Calculated properties

pristine Pt(111), surface Pt atom (bonded to 9 Pt, and to O of the adsorbate; 0.1 Å above the adsorbate-free surface's top heavy atom; one of 3 alike) beside the adsorbed product of the step MoO2Cl2 → MoOCl2* + O*, adsorbate coverage of 0.94 per nm² / r2SCAN+rVV10 (remark: the program warned about the relaxation's electronic state; the product may have lower forms) / Pt-Pt bond length (min): 2.70 Å / Pt-Pt bond length (max): 2.99 Å / platinum–oxygen bond distance to the adsorbate: 2.03 Å